Computed values

| Formula | Space group | Case | Method | Result |
|---|---|---|---|---|
| PdNiGe2 | P21/m | -3% biaxial strain in the (001) plane | LDA | mean atomic volume 14 Å³/atom |
| LiBeP | P4/nmm, No. 129 | - | PET-OMat-S (machine-learned potential) | E_f -0.6 eV atom⁻¹ |
| VSnS₄ | P-3m1, No. 164 | - | vdW-DF | bulk modulus K 27 GPa |
| Fe₃CoAu₂ | P3m1, No. 156 | - | PET-OMat-S (machine-learned potential) | E_f 0.2 eV atom⁻¹ |